Computed values

Formula & Symmetry & System & Theory & Result & observed \\
\hline
BaCr$_2$V$_2$O$_8$ & P1 & - & PBE+U & cell length a 5.114 Å; b 5.123 Å; c-axis lattice parameter 8.355 Å & - \\
Fe$_2$GeSi & P2$_1$ & at a pressure of 1.5 GPa & DFT-PBE & cell length a 4.554 Å; b 4.553 Å; c-axis lattice parameter 4.562 Å; ρ$_{calc}$ 7.458 g/cm3; mean nearest-neighbour distance 2.321 Å; shortest bond length from Fe to its first coordination sphere 2.296 Å & - \\
alpha-LiAlO2 & R-3m & at 3 GPa & DFT-PBE & cell length a 2.810 Å; c-axis lattice parameter 14.19 Å; ρ$_{calc}$ 3.384 g/cm3; mean nearest-neighbour distance 1.966 Å; shortest bond length from Al to its first coordination sphere 1.920 Å; longest Al bond length in the first coordination shell 1.920 Å & LiAlO2 (α, R-3m) at ambient pressure: a = 2.8, c = 14.216 Å, density = 3.4 g/cm³ (theoretical density) \\
MgHfSi2O7 & C2 & -3% uniaxial strain along [010] & DFT-PBE & cell length a 6.599 Å; b 8.238 Å; c-axis lattice parameter 4.809 Å; ρ$_{calc}$ 4.842 g/cm3; mean nearest-neighbour distance 1.712 Å; shortest bond length from Hf to its first coordination sphere 2.027 Å & - \\
InAlSb$_2$ & P-4m2 & at a pressure of 4 GPa & DFT-r2SCAN & cell length a 4.399 Å; c-axis lattice parameter 6.218 Å; ρ$_{calc}$ 5.319 g/cm3; mean nearest-neighbour distance 2.663 Å; shortest bond length from In to its first coordination sphere 2.757 Å; longest In bond length in the first coordination shell 2.757 Å & - \\
W$_2$TiRuO$_8$ & Pm & +0.5% (001) biaxial strain & DFT-PBE & cell length a 4.857 Å; b 2.870 Å; c-axis lattice parameter 9.600 Å; ρ$_{calc}$ 8.001 g/cm3; mean nearest-neighbour distance 1.937 Å; shortest bond length from W to its first coordination sphere 1.852 Å & - \\
Ge$_2$SbAuO$_5$ & P3m1 & - & rev-vdW-DF2 & cell length a 3.263 Å; c-axis lattice parameter 15.09 Å; ρ$_{calc}$ 6.491 g/cm3; mean nearest-neighbour distance 2.059 Å & - \\
Mg2CdHgTe4 & Cm & +1% biaxial strain in the (010) plane & DFT-PBE & cell length a 15.57 Å; b 4.623 Å; c-axis lattice parameter 8.101 Å; ρ$_{calc}$ 5.045 g/cm3; mean nearest-neighbour distance 2.841 Å; shortest bond length from Hg to its first coordination sphere 2.881 Å & - \\
PtNiAl$_2$ & Pmn2$_1$ & - & DFT-PBE & cell length a 4.143 Å; b 5.218 Å; c-axis lattice parameter 5.205 Å; ρ$_{calc}$ 9.084 g/cm3; mean nearest-neighbour distance 2.510 Å; shortest bond length from Al to its first coordination sphere 2.479 Å & - \\
RuCo$_2$Ni$_2$Si$_{10}$ & I4mm & -1.5% (001) biaxial strain & DFT-PBEsol & cell length a 3.727 Å; c-axis lattice parameter 27.98 Å; ρ$_{calc}$ 5.273 g/cm3; mean nearest-neighbour distance 2.302 Å; shortest bond length from Ni to its first coordination sphere 2.292 Å; longest Ni bond length in the first coordination shell 2.344 Å & - \\
InGaNAs & R3m & ε_[0001] = +1%, uniaxial & DFT-PBE & cell length a 3.804 Å; c-axis lattice parameter 18.95 Å; ρ$_{calc}$ 5.735 g/cm3; mean nearest-neighbour distance 2.162 Å; shortest bond length from Ga to its first coordination sphere 1.969 Å; longest Ga bond length in the first coordination shell 1.969 Å & - \\
Ta$_4$Ni$_2$B & Fd-3m & - & DFT-PBE & cell length a 11.78 Å & - \\